DFT results

DFT (r2SCAN) run on Ca₂Ge₃Rh₄Sn [P4̄m2, #115] finished: real part ε1 of the complex permittivity for 633 nm light = -8.3, ε2 at 633 nm = 14